Calculated properties

H$_2$Se/NiSi(010), clean surface, Pnma setting (b shortest), molecular adsorption, coverage 0.89 nm⁻²; RPBE (remark: the thin slab distorts; the surface is metastable, as it has a lower form; at best metastable, as a reacted form is lower in r2SCAN+rVV10); d$_{min}$(Se_ads-Ni_surf): 2.49 Å